First-principles data

protolytic ligand exchange Nb(N(CH3)2)5 + H2O2 → Nb(N(CH3)2)4(OOH) + HN(CH3)2 in the gas phase / ωB97X-D3(BJ) / first reactant's reacting Nb–N bond length: 2.03 Å / BO_Mayer(Nb–N) of the reacting bond in reactant 1: 0.93 / Hirshfeld partial charge on the Nb atom of the first reactant: 0.85 e / reacting H-O bond distance in reactant 2: 0.97 Å / H–O Mayer bond order in the second reactant (reacting bond): 0.98
transition state of the gas-phase ligand exchange Nb((CH3)3CN)(N(CH3)2)3 + SiH2I2 → Nb((CH3)3CN)(N(CH3)2)2I + SiH2IN(CH3)2, S = 0 pathway, step 2 of 2 / ωB97X-D3(BJ) / d(Nb–N) for the bond broken by the reaction: 2.30 Å / bond order (Mayer) of the Nb–N bond broken on going from reactants to products: 0.38 / d(Si–I) for the bond broken by the reaction: 2.66 Å / bond order (Mayer) of the Si–I bond broken on going from reactants to products: 0.67 / Nb-I bond distance (bond that forms during the reaction): 2.87 Å / Mayer bond order of the Nb–I bond formed in the reaction: 0.62